We ran rev-vdW-DF2 on SrMg2Sb2 (P-3m1) and found that its hole mass (harmonic mean over directions) is 0.193 m_e.

When BaHgO2 (R-3m) is calculated with HSE06@PBE, the computed smallest direct gap is 4.038 eV.